| Crystal | Space group | Functional | Excess of the least direct gap over the band gap by DD-r2SCANH [eV] |
|---|---|---|---|
| cubic Cs2ThBr6 | Fm-3m | DD-r2SCANH with spin-orbit coupling | 0.00 |
| monoclinic Pb2CdTeO6 | P21/c | DD-r2SCANH with spin-orbit coupling | 0.16 |
| rhombohedral BeCN2 | R3m | DD-r2SCANH | 1.94 |
| orthorhombic LaSeBr | Pbca | DD-r2SCANH with spin-orbit coupling | 0.02 |